Computed values

In4PAs3 [Cm] / LAK / directionally averaged hole effective mass (harmonic mean): 0.108 mₑ
monoclinic ordered Sn₀.₅Si₀.₅O₂ [#4] / PBE (remark: doubtful) / directionally averaged hole effective mass (harmonic mean): 5.385 mₑ
orthorhombic Sc₂AlN₃ [#71], +0.5% biaxial strain in the (001) plane / r2SCAN / directionally averaged hole effective mass (harmonic mean): 0.417 mₑ / ΔE vs. the undeformed cell: 0.844 meV per atom / mean biaxial stress (tension positive): 2.572 GPa
minrecordite CaZnC₂O₆ / PBEsol / directionally averaged hole effective mass (harmonic mean): 2.176 mₑ
triclinic ScInSiGeO₇ [#1], +2.4% biaxial strain in the (001) plane / r²SCAN+D3(BJ)-ATM / directionally averaged hole effective mass (harmonic mean): 2.263 mₑ
vacancy-ordered double perovskite Cs2SnCl6 [Fm-3m], +1.6% uniaxial strain along [001] / r²SCAN+D3(BJ) (remark: doubtful) / directionally averaged hole effective mass (harmonic mean): 1.692 mₑ
8H-SiC [P63mc], +1.6% biaxial strain in the (0001) plane, other dimensions held / GFN1-xTB (tight binding) / directionally averaged hole effective mass (harmonic mean): 0.883 mₑ / ΔE vs. the undeformed cell: 9.136 meV per atom / mean biaxial stress (tension positive): 7.828 GPa [experiment: unstrained SiC (α, P63mc): hole mass 1 m_e (weighted average)]
K2TaNbO6 [P4/mmm] / LDA (remark: doubtful) / directionally averaged hole effective mass (harmonic mean): 1.418 mₑ
tetragonal ordered PbHf₀.₅Ti₀.₅O₃ [#99], +0.8% biaxial strain in the (110) plane / PBEsol / directionally averaged hole effective mass (harmonic mean): 0.518 mₑ / ΔE vs. the undeformed cell: 0.998 meV per atom / mean biaxial stress (tension positive): 1.747 GPa
WMoO4 [P-6m2] / PBE+D3(BJ) / directionally averaged hole effective mass (harmonic mean): 0.494 mₑ
titanium dioxide(B), +1.5% biaxial strain in the (100) plane, other dimensions held / GFN1-xTB (tight binding) (remark: doubtful) / directionally averaged hole effective mass (harmonic mean): 3.205 mₑ [experiment: unstrained TiO2 (anatase, I41/amd): hole mass 0.8 m_e (298 K)]
monoclinic ordered Mg₀.₅Zn₀.₅O [#8], +4.5% uniaxial strain along [001], other dimensions held / PW91 / directionally averaged hole effective mass (harmonic mean): 0.825 mₑ